Computed values

alpha-PbO2-type TiO₂; GGA-PBEsol (remark: doubtful); effective mass of electrons: 1.95 m₀; vs lab value: TiO2 (anatase, I41/amd): electron mass = 1 m_e (smallest effective mass, slightly oxygen-deficient)